{"formula": "aqueous cleavage of the Si-O bond of Si(OH)2-O in the ring Si(OH)2O(Si(OH)2O)2 (a cluster model of strained SiO2) by water (helped by H3PO4)", "case": "associative attack at 1 molar etchant, with 3 more water molecules included explicitly", "xc": "ωB97M-V/SMD//B3LYP-D4", "remark": "this method missed its lab check", "electronic energy of the reactant complex relative to the isolated reactants [kJ/mol]": -74.4}